| compound | system | method | remark | molecular adsorption energy (negative if bound) [eV] |
|---|---|---|---|---|
| amorphous SiO2 with 4.1×10¹⁴ OH/cm² | MoCl5 adsorbed on a full inhibitor layer of ethanol (bound by EtOH + OH* → C2H5O* + H2O; 3.4 per nm²), less one molecule per cell,, lateral cell area: 1.45 nm² | HSE06-D3(BJ)//r2SCAN+rVV10 | not checked against measurements; one patch of a glass that a learned potential made; the slab has a lower form | -1.12 |